## tetragonal (P42/nmc) ZrO₂ co-doped with Y on 12.5% and Si on 6.25% of the cation sites, with compensating vacancies on 3.12% of the O sites, fully relaxed Zr₂₆Y₄Si₂O₆₂ supercell, one special quasi-random structure
r2SCAN+rVV10 results
effective CN of O: 3.2
average bond distance of O to its bonded neighbors: 2.104 Å

## antipolar orthorhombic (Pbca) ZrO2 with La on 12.5% of the cation sites and Nb on 12.5% of the cation sites, stress-free, one quasi-random Zr24La4Nb4O64 cell
r2SCAN+rVV10 results
effective CN of O: 3.2
average bond distance of O to its bonded neighbors: 2.145 Å

## antipolar Pbca phase of Hf₀.₅Zr₀.₅O₂ with Zn substituted on 6.25% of the cation sites and 3.12% of the O sites vacant for charge compensation, fully relaxed Hf₁₅Zr₁₅Zn₂O₆₂ supercell, one special quasi-random structure
r2SCAN+rVV10 results
effective CN of O: 3.4
average bond distance of O to its bonded neighbors: 2.131 Å

## polar Pca2₁ phase of HfO₂ with 3.12 cat.% Ca and 6.25 cat.% Nb, fully relaxed Hf₂₉Nb₂CaO₆₄ supercell, one special quasi-random structure
r2SCAN+rVV10 results
effective CN of O: 3.4
average bond distance of O to its bonded neighbors: 2.125 Å

## polar orthorhombic (Pca21) Hf0.5Zr0.5O2 with Al on 6.25% of the cation sites and compensating vacancies on 1.56% of the O sites, (111) film at +1% biaxial strain, one quasi-random Hf15Zr15Al2O63 cell
r2SCAN+rVV10 results
effective CN of O: 3.3
average bond distance of O to its bonded neighbors: 2.117 Å

## polar o-Hf₀.₅Zr₀.₅O₂ with 6.25% of the cations replaced by Y and 1.56% of the O sites left vacant as compensation, film constrained in plane to the (111) net of the polar phase, biaxially strained by -2%, own lowest-energy orientation, alloy modeled by one Hf₁₅Zr₁₅Y₂O₆₃ SQS
r2SCAN+rVV10 results
effective CN of O: 3.4
average bond distance of O to its bonded neighbors: 2.127 Å

## monoclinic P21/c Hf₀.₅Zr₀.₅O₂ doped with 6.25% Si on the cation sites, fully relaxed Hf₁₅Zr₁₅Si₂O₆₄ supercell, one special quasi-random structure
r2SCAN+rVV10 results
effective CN of O: 3.1
average bond distance of O to its bonded neighbors: 2.077 Å

## Sb-doped monoclinic Hf₀.₅Zr₀.₅O₂ (P21/c) with Sb on 18.8% of cation sites and charge-compensating vacancies on 4.69% of O sites, fully relaxed Hf₁₃Zr₁₃Sb₆O₆₁ supercell, one special quasi-random structure
r2SCAN+rVV10 results
effective CN of O: 3.2
average bond distance of O to its bonded neighbors: 2.126 Å

## La+Ta co-substituted ZrO₂ with the tetragonal P42/nmc structure (cation-site fractions: 12.5% La, 12.5% Ta), fully relaxed Zr₂₄La₄Ta₄O₆₄ supercell, one special quasi-random structure
r2SCAN+rVV10 results
effective CN of O: 3.0
average bond distance of O to its bonded neighbors: 2.139 Å

## HfO₂:Al,Si (antipolar Pbca, Al = 6.25% of cations, Si = 3.12% of cations, compensating V_O = 1.56% of O sites), fully relaxed Hf₂₉Al₂SiO₆₃ supercell, one special quasi-random structure
r2SCAN+rVV10 results
effective CN of O: 3.2
average bond distance of O to its bonded neighbors: 2.084 Å

## polar o-Hf₀.₅Zr₀.₅O₂ with 6.25% of the cations replaced by Gd and 1.56% of the O sites left vacant as compensation, film constrained in plane to the (111) net of the polar phase, biaxially strained by -1%, own lowest-energy orientation, alloy modeled by one Hf₁₅Zr₁₅Gd₂O₆₃ SQS
r2SCAN+rVV10 results
effective CN of O: 3.4
average bond distance of O to its bonded neighbors: 2.134 Å

## polar o-Hf₀.₅Zr₀.₅O₂ with 6.25% of the cations replaced by Sr and 3.12% of the O sites left vacant as compensation, (111) film, -2% biaxial strain, one Hf₁₅Zr₁₅Sr₂O₆₂ SQS
r2SCAN+rVV10 results
effective CN of O: 3.3
average bond distance of O to its bonded neighbors: 2.121 Å